First-principles data

hydroxylated m-HfO2(-111) with 2.3 terminal OH, 2.3 bridging OH and 2.3 H2O per nm², adsorbed product of the step O-H* + SiH(NMe2)3 → O-SiH(NMe2)2* + HNMe2, coverage 0.76 per nm² by r2SCAN on r2SCAN+rVV10 geometries (remark: the product may have lower forms) → ΔE_vac relative to the adsorbate-free surface -0.50 eV
β-Si3N4(0001):F,NH (6.0 and 6.0 nm⁻²), reacted AlEt3 (split into C4H10AlF (with F from the slab, on F) and C2H5 (on Si)), coverage 0.67 per nm² by r2SCAN on r2SCAN+rVV10 geometries (remark: other products may be lower) → ΔE_vac relative to the adsorbate-free surface 0.02 eV